{"compound": "the reaction Ir(EtCp)(chd)* → Ir(cyclo[CH2CHCHCHCHCH])(EtCp)* + H* on Ir(211) precovered with 7.7 CO per nm²", "system": "1.82 nm² cell, chd: 1,3-cyclohexadiene", "method": "r2SCAN+rVV10//rev-vdW-DF2", "remark": "the same calculation in rev-vdW-DF2 missed its lab check on clean surfaces' barriers; the clean surface's value is doubtful", "transition-state energy relative to that on the clean surface, both referenced to the gas phase [eV]": 2.80}
{"compound": "the reaction AlH3(N(CH3)3)* → AlH2(N(CH3)3)* + H* on Al/Ni-terminated NiAl(110) precovered with 0.6 iPr-amd per nm²", "system": "1.64 nm² cell, iPr-amd: N,N'-diisopropylacetamidinate", "method": "optB88-vdW//rev-vdW-DF2", "remark": "the same calculation in rev-vdW-DF2 missed its lab check on clean surfaces' barriers; the clean surface's cell may differ in width", "transition-state energy relative to that on the clean surface, both referenced to the gas phase [eV]": -0.02}